Calculated properties

CaO₄ (C2/c)
functional: r2SCAN meta-GGA
mean Ca-site bond distance (CN = 14): 2.687 Å